Computed values

r²SCAN predicts that Zn at the Σ5 (001) twist grain boundary in bcc Mo (areal solute density 1/0.99 nm⁻²) (remark: only its sign was checked against measurements) has a Δ(2γ_int) per solute atom in the Rice-Wang model, solute in the as-cleaved position (negative = embrittling) of -1.01 eV and a ΔW_sep (solute at its as-cleaved surface site) of -0.16 J m-2. r2SCAN+rVV10 predicts that the reaction Si-N + HF → Si-F + H-N of one molecule with one Si-N bond in non-crystalline Si4O5N2 (one site chosen for a low-lying TS, d(Si–N) = 1.62 Å, ∠Si–N–Si = 142°, 4 N on the attacked Si, 2 Si on the leaving N) (remark: this method missed its lab check on reaction energies; a learned potential made the glass; the attacked bond doesn't fully break) has an overall reaction energy from the free gas molecule and guest-free glass to the product (negative if downhill) of -1.65 eV. PBEsol predicts that the O vacancy in rutile tin(IV) oxide in P4_2/mnm, no. 136 (net charge +2 e) (remark: a lower structure may have been missed; this charge state may not be the stable one) has a distance from the vacancy site to its 3 nearest Sn neighbors of 2.29 Å and a shortest vacancy–O distance of 2.49 Å. r2SCAN+rVV10 gives layered hexagonal (held flat) Zn0.67Mg0.33O with Y on 8.33% of the cation sites and compensating vacancies on 4.17% of the cation sites (stress-free, one quasi-random Zn26Mg16Y4O48 cell) a unit-cell volume per cation site of 22.83 Å³ and a lattice parameter ratio c/a of 1.245. PBEsol ΔSCF on r2SCAN+rVV10 geometries predicts that a Cl atom (in Cl3Zr; bonded to Zr; accepting an H bond from N; one of 2 alike) of the adsorbed product of the step N-H* + ZrCl4 → N-ZrCl3* + HCl on β-Si3N4(0001) (6.0 NH2/nm², 6.0 NH/nm²) (adsorbate coverage of 0.67 per nm²) (remark: its lab check passed, but had no case like this; the product may have lower forms) has a Cl 2p3/2 binding energy (referenced to the vacuum level of the adsorbate-free surface, calibrated to one measured line) of 201.61 eV. ωB97M-V//ωB97X-D3(BJ) predicts that gaseous SnH3Ph (name: trihydrido(phenyl)tin) (remark: the ion is at best metastable) has a hydrogen 1s content of the orbital containing the added electron in the relaxed negative ion of 40 %, a tin 5p content of the orbital containing the added electron in the relaxed negative ion of 37 %, a tin 5s content of the orbital containing the added electron in the relaxed negative ion of 14 %, a fraction of the excess-electron orbital not spanned by the occupied free-atom shells at the anion equilibrium geometry of 6 % and an RMS radius of the excess-electron orbital in the relaxed anion of 2.3 Å. PBEsol on r2SCAN+rVV10 geometries gives a freestanding (201)-oriented antipolar Pbca ZrO2 thin film with a thickness of 8 cation layers (bare slab, Miller indices for a 10.1 × 5.3 × 5.1 Å cell) (remark: not checked against measurements) an E_surf (mean of both faces) of 1.4 J m-2, an energy with respect to the bulk monoclinic (P21/c) phase of 465.0 meV per cation, a bulk energy of the parent phase with respect to monoclinic P21/c bulk of 41.0 meV per cation and an absolute vacuum-level difference between the two surfaces of 0.00 eV. transition-state theory on ωB97M-V//r2SCAN+rVV10 gives the reaction MoF6 → MoF5* + F* (with one of the surface's OH pulled off it and onto the Mo, so that the unit has no bond to the surface) on a-MoO3 surface (4.1 OH nm⁻²) representing the native oxide of molybdenum (surface cell area 1.46 nm², p = 10 Pa) (remark: r2SCAN+rVV10 missed its lab check on sticking probabilities; a product has no bond to the surface, and might desorb; from a constrained structure, not a true saddle; one patch of a glass that a learned potential made; the product can fall back, so it assumes a further step that takes 1 s; with estimated vibrations) a log10 of the net turnover frequency in s⁻¹ at 150 °C, neglecting competing reactions of -5.4, a log10 of the net turnover frequency in s⁻¹ at 250 °C, neglecting competing reactions of -6.8, a log10 of the net turnover frequency in s⁻¹ at 350 °C, neglecting competing reactions of -7.7 and a log10 of the net turnover frequency in s⁻¹ at 450 °C, neglecting competing reactions of -8.3. r2SCAN + one-dimensional multiphonon theory with HSE06 coupling gives Ir at an interstitial site in low quartz (silicon(IV) oxide) (μ_tot(q = -1) = 0 μB, μ_tot(q = -2) = 1 μB, q = -1 in a metastable atomic configuration) (remark: the repulsion is overstated; such values missed their lab check badly, and real capture can be far faster) a direct NMP electron capture cross section, 300 K, charge state -1 of 3.9e-19 cm². LAK ΔSCF on r2SCAN geometries gives an O atom (neighbours Ga at 1.85 Å (which has 5 O), Ga at 1.85 Å (4 O), Ga at 1.98 Å (5 O)) in non-crystalline In-Ga oxide of metal composition In:Ga = 1:2 (pristine, quenched model 2) (remark: not checked against measurements; a learned potential made the glass) an oxygen 1s core-level binding energy minus its mean value in the film without defects of 0.26 eV. rev-vdW-DF2 gives the reaction BH2OC(CH3)(CHC(CH3)(O))* → acac* + BH2* on Cu(111) (acac: acetylacetonate) (remark: not checked against measurements) a ΔE_r (each adsorbed species calculated separately) of 0.83 eV. r2SCAN+rVV10 with spin–orbit coupling predicts that Rh_Mo point defect in suspended monolayer 2H-MoS2 (remark: such values missed their lab check) has a (+/2+) CTL above the VBM of -0.40 eV, a (+/2+) CTL below the CBM of 2.13 eV, a (+2/+1) charge transition level relative to the vacuum level of -6.52 eV, a (0/+) CTL above the VBM of 0.50 eV, a (0/+) CTL below the CBM of 1.23 eV and a (+1/0) charge transition level relative to the vacuum level of -5.63 eV. r²SCAN predicts that an O atom (bonded to 5 In; to 4 In without the defect; 3.62 Å from the defect) at interstitial H (charge -1; as a hydroxyl; nearest metals In at 2.6 Å, In at 2.7 Å, In at 2.8 Å, In at 2.9 Å and In at 2.9 Å) in amorphous In2O3 (a-In2O3) (remark: such values missed their lab check; a learned potential made the glass; it may ionize in a larger cell; metals trap two of the electrons, and in HSE06 such forms are almost never as stable as charge +1; includes a lasting rearrangement of the glass) has a C_Q (e²qQ/h) of ¹⁷O of 2.37 MHz and a η (EFG) of 0.48. PBE0-D3(BJ)//ωB97X-D3(BJ) predicts that gas-phase negative ion formation via e⁻ + Ga(O)H → GaH⁻ + O (remark: not checked against measurements) has a thermodynamic energy threshold E_thr at 0 K of 3.99 eV. HSE06 on r2SCAN+rVV10 geometries gives polar orthorhombic (Pca21) ZrO2 with Ce on 12.5% of the cation sites ((111) film, +2% biaxial strain, one Zr28Ce4O64 SQS) (remark: not checked against measurements) a calculated VBM–CBM gap (counting any defect levels) of 3.8 eV. r2SCAN-D4/SMD//B3LYP-D4 gives the aqueous cleavage of the Si-N bond of Si(NH2)2(OH)-NHSiH3 (a cluster model of silicon nitride) by HF with H3O⁺ (3 further explicit waters, etchant at 1 mol/L, its parts already together, associative path) (remark: this method missed its lab check) a ΔG_TS4 relative to the sum of the isolated reactants (transfer of 3 H, T = 25 °C) of -85.0 kJ/mol, a G(INT4, adduct) − G(separated reactants) at 25 °C of -132.2 kJ/mol, a free energy of TS5 (Si-N bond breaking) at 25 °C with respect to the separated reactants of -107.8 kJ/mol and a ΔG_PC relative to isolated reactants (T = 25 °C) of -146.9 kJ/mol. ωB97M-V//ωB97X-D3(BJ) gives the gas-phase dissociation SnF4(SMe2)⁺ (in loosely held pieces) → SnF4 + Me2S⁺ (remark: not checked against measurements) a dissociation energy D_0 of 0.27 eV. harmonic transition-state theory on RPBE//rev-vdW-DF2 predicts that the reaction CH3C(CH2)CH2* → CH3C(CH)CH2* + H* on Al/Ir-terminated IrAl(110) has a base-10 logarithm of the forward reaction rate constant in s⁻¹ at 200 °C of 7.6, a base-10 logarithm of the forward reaction rate constant in s⁻¹ at 300 °C of 8.6, a base-10 logarithm of the forward reaction rate constant in s⁻¹ at 400 °C of 9.3 and a log10 of the reverse rate constant in s⁻¹ at 300 °C, per site at unit coverages of 7.1. LAK on r2SCAN geometries gives an In atom (bonded to 6 O; 2.71 Å from the defect) at an O vacancy holding two H (charge +2; as one H on metal and a hydroxyl; the missing O was bonded to 1 In, 1 Ga and 1 Zn; nearest metals Ga at 1.8 Å, In at 2.1 Å, Zn at 2.6 Å, Ga at 3.1 Å and Zn at 3.8 Å) in low-density a-InGaZnO4 (ρ = 4.75 g/cm³) (remark: such values missed their lab check, which had only other elements; a learned potential made the glass) a quadrupole coupling constant C_Q of ¹¹⁵In of -229 MHz. optB88-vdW//rev-vdW-DF2 predicts that Ti(NH2)Br4(ads) on TiN(100) with N/Ti termination (remark: the same calculation in rev-vdW-DF2 missed its lab check) has a ΔE_form (ref. Ti(s), HBr(g), NH3(g), H2(g)) of -9.48 eV. r2SCAN with a full core hole predicts that an O atom (neighbours Ga at 1.80 Å (which has 5 O), Zn at 1.94 Å (4 O), In at 2.08 Å (6 O)) in a-In–Ga–Zn–O with cation ratio In:Ga:Zn = 2:1:2 (pristine, quenched model 2, 1 eV broadening, energies calibrated against the measured ZnO peak) (remark: such values missed their lab check; a learned potential made the glass) has a photon energy at which the O K-edge absorption cross section first reaches 0.25 Mb of 532.43 eV, an intensity-weighted mean energy of the O K-edge absorption (528–548 eV) of 538.55 eV, an O K-edge XAS peak position (1st of 2 peaks) of 534.5 eV and an O K-edge XAS peak position (peak 2 of 2) of 537.9 eV. r2SCAN+rVV10//rev-vdW-DF2 predicts that CH2NH* → CH2N* + H* on the Si-terminated C54-TiSi2(111) surface (remark: the same calculation in rev-vdW-DF2 missed its lab check) has a transition-state energy relative to the adsorbed reactant of 1.39 eV and an apparent activation energy relative to the gas-phase reactant of -0.56 eV. PBE0-D3(BJ)/SMD//B3LYP-D4 with 12 explicit outer waters predicts that the aqueous complexation reaction [Cu(C3H4N2)(H2O)4]2+ + C3H4N2 = [Cu(C3H4N2)2(H2O)3]2+ + H2O (ligand, in any protonation state: imidazole) (remark: the same calculation in ωB97M-V/SMD missed its lab check; the method's mean absolute error on like measurements is 2.2 log units) has a decadic logarithm of the complexation constant at 25 °C of 3.9. LAK + Boltzmann transport with a constant mean free path predicts that antiperovskite Sc3InN (geometry optimized at the r²SCAN level) (remark: not checked against measurements) has an orbital contribution to the transverse MR ratio (3-axis avg., B·λ = 100 T·nm) of 0.23 %, an orbital contribution to the transverse MR ratio (3-axis avg., B·λ = 1000 T·nm) of 10 %, a longitudinal orbital MR (three-axis average, field × mean free path = 100 T nm) of 0.040 % and a longitudinal orbital MR (three-axis average, field × mean free path = 1000 T nm) of 1.1 %.